## RhGaSe3 (space group Pnma, no. 62)
hybrid DFT (HSE06) results
theoretical VBM–CBM gap: 2.0 eV

## AlFe2VB4 (space group Pmmm, no. 47)
DFT (r2SCAN) results
logarithmic volume derivative of the magnetic moment: 1.45
K: 239 GPa